AM05 gives BaBiSe2F (P4/nmm) (+1% [110] uniaxial strain) a conduction-band effective mass of 0.15 m0.
AM05 gives Pb3STeSe (C2/m) (+2.4% isotropic strain within the (100) plane) (remark: doubtful: the gap is so narrow that the bands may be inverted) a conduction-band effective mass of 0.14 m0.
DFT (r2SCAN) gives Rb4HfTe4 (I-42m) a conduction-band effective mass of 0.76 m0.
DFT (PBEsol) gives GeAt2 (P63mc) a conduction-band effective mass of 0.16 m0.
DFT-LDA gives NaCl (+2.25% isotropic strain within the (110) plane) a conduction-band effective mass of 0.37 m0.
DFT (r2SCAN) gives Zr4Rh4SbAs3 (P-43m) a conduction-band effective mass of 0.35 m0.
HSE06+D3 predicts that C4H12Br4FeAs (F-43m) (+1.5% shear strain between [001] and [110]) (remark: doubtful: the result may have an error that comes from the set-up or the analysis) has a conduction-band effective mass of 3.41 m0.
DFT (PBEsol) gives Mg2CuInS4 (I-42m) a conduction-band effective mass of 0.18 m0.
rev-vdW-DF2 predicts that C11H8BrN3O (P-1) (1 GPa) (remark: doubtful) has a conduction-band effective mass of 2.84 m0.
optB88-vdW gives C5H4Br2OS2 (C2/c) (4 GPa) a conduction-band effective mass of 0.89 m0.
DFT-LDA gives Ga2TeSe4 (I4/m) (-1% [001] uniaxial strain) a conduction-band effective mass of 0.23 m0.
DFT (PBEsol) predicts that ordered CdS0.25Se0.5Te0.25 (I-42m) has a conduction-band effective mass of 0.06 m0.
DFT (r2SCAN) gives ordered Ba0.75Ca0.25Te (P4/mmm) a conduction-band effective mass of 0.39 m0.
mBJ gives corundum-type In2O3 (-4.5% [1-100] uniaxial strain) a conduction-band effective mass of 0.28 m0. In experiments on unstrained In2O3 (Ia-3), the electron mass is 0.3 m_e (density-of-states).
vdW-DF-cx gives HfZr2S6 (C2/m) (remark: doubtful) a conduction-band effective mass of 0.62 m0.
DFT (r2SCAN) predicts that ordered Mg0.25Cd0.5Zn0.25Te (Pmm2) has a conduction-band effective mass of 0.13 m0.
hybrid DFT (HSE06) predicts that La2Zr2O7 (P21) has a conduction-band effective mass of 1.94 m0.
DFT (r2SCAN) predicts that Na2NiO2 (Immm) (-1% isotropic strain within the (100) plane) has a conduction-band effective mass of 1.34 m0.
rVV10 gives β-acetonitrile (C2H3N) (Cmc21) (3 GPa) a conduction-band effective mass of 0.99 m0.
GLLB-SC predicts that MgBeCd4Se6 (P3m1) has a conduction-band effective mass of 0.14 m0.
GLLB-SC predicts that ordered Sn0.25Ge0.75O2 (C2/m) (-1% [100] uniaxial strain) has a conduction-band effective mass of 0.26 m0.
rVV10 gives C13H10N4O5 (C2) (-1.5% isotropic strain within the (010) plane) (remark: doubtful) a conduction-band effective mass of 3.68 m0.
DFT (r2SCAN) gives Li2CaPbCl6 (R3) (+3% [0001] uniaxial strain, lateral dimensions fixed) a conduction-band effective mass of 1.16 m0.
hybrid DFT (HSE06) gives SrAgTeI (P4/nmm) a conduction-band effective mass of 0.26 m0.